PBE run on Si7C, two-dimensional structure (remark: doubtful: the cell and its end members may not have kept one structure) finished: alloy formation energy relative to the end-member carbon and silicon sheets = 170.1 meV atom⁻¹
LDA run on Si6C5Ge [P1, no. 1] finished: electronic DOS in a window of about ±0.4 eV centered on the Fermi energy = 0.078 states/eV per atom
PET-MAD-S 1.6 (machine-learned potential) run on FePtSi4 [R-3m, no. 166], Si_i^{0}, 24-atom simulation cell, with respect to the elemental phases finished: formation enthalpy = 2.32 eV
LDA run on MgCdZn3S5 [R3m, no. 160], (11-20)-oriented surface, film thickness 3.8 Å finished: valence band maximum below the vacuum level = 6.29 eV
PBE run on RhCuAl4 [I422], (100) surface, 12.1 Å film finished: mean nearest-neighbor separation = 2.514 Å, extent of the slab's atomic coordinates along the surface normal = 10.55 Å, shortest nearest-neighbor distance = 2.464 Å
PBE run on CaGe2 [P-3m1, no. 164], (11-20)-oriented surface, film thickness 6.1 Å finished: surface energy per unit area = 0.67 J/m^2
PET-OMat-S+D3(BJ) (machine-learned potential) run on GaIn3Sb3As [Aem2, no. 39] finished: V/N = 31.7 A^3/atom
PBEsol run on Re2N [P63/mmc], (10-10) surface, 9.8 Å film finished: mean nearest-neighbor separation = 2.126 Å, extent of the slab's atomic coordinates along the surface normal = 7.996 Å, shortest nearest-neighbor distance = 2.098 Å